Computed values

[r2SCAN meta-GGA] ZrSc4Zn3Ag8F28 (P1): enthalpy of formation = -2.8 eV/atom
[r2SCAN+rVV10] TlSbP2S6 (P2_1): enthalpy of formation = -0.4 eV/atom
[HSE06 hybrid DFT] SnZn2SiN4 (Pmn2_1): enthalpy of formation = -0.4 eV/atom
[r2SCAN meta-GGA] Li6HfZr2N6 (P-31m): enthalpy of formation = -1.3 eV/atom
[r2SCAN+rVV10] CdZn3Se4 (P-43m): enthalpy of formation = -0.8 eV/atom
[r2SCAN meta-GGA] Zr2ON2 (C2/m): enthalpy of formation = -2.4 eV/atom
[r2SCAN+rVV10] Tl5Ag3P4S12 (C2/c): enthalpy of formation = -0.4 eV/atom
[r2SCAN meta-GGA] PdWTi2 (P4/mmm): enthalpy of formation = -0.4 eV/atom